First-principles data

According to DFT (PBEsol), HfMoN2 in No. 187 (remark: doubtful) has an intrinsic resistivity at 300 K of 132.3 μΩ cm.
According to DFT (PBEsol), Zr2P2S in No. 164 (remark: doubtful: it relaxed to a cell whose proportions differ from the given one's by over 8%) has a mean density of states in a window of roughly ±0.2 eV centred on EF of 0.537 states/eV per atom, an elastic stiffness c11 of 112.3 GPa, an elastic stiffness c12 of 55.36 GPa, an elastic stiffness c13 of 73.77 GPa, an elastic stiffness c33 of 168.4 GPa and an elastic stiffness c44 of -339.8 GPa.
At the DFT (PBEsol) level, L12 ZrIr3 in Pm-3m shows a mean density of states in a window of roughly ±0.2 eV centred on EF of 0.672 states/eV per atom, a mean Fermi velocity ⟨vF⟩ of 5.246 10⁵ m/s, a shear modulus (VRH average) of 167.1 GPa, a Young's modulus (Voigt–Reuss–Hill average) of 422.4 GPa, an elastic stiffness c11 of 445.3 GPa and an elastic stiffness c12 of 225.1 GPa.
At the PET-OMAD-S (machine-learned potential) level, rocksalt YBi in No. 225 shows a compression modulus of 58 GPa.
At the GW (G₀W₀@PBE) level, AlAs (under biaxial strain of -2.4% in the (110) plane) shows a computed Eg (direct) of 2.775 eV. In the lab, unstrained AlAs (F-43m) shows a smallest direct gap of 3.02 eV (300 K).
According to MS2, C15 SrPd2 has a mean density of states in a window of roughly ±0.2 eV centred on EF of 0.479 states/eV per atom.
According to DFT-LDA, SnSi3 in No. 160 (remark: doubtful: the gap is so narrow that the bands may be crossed or inverted) has a computed Eg (direct) of 0.372 eV.
According to DFT (PBEsol), MgTiS3 in R-3 has a compression modulus of 79 GPa.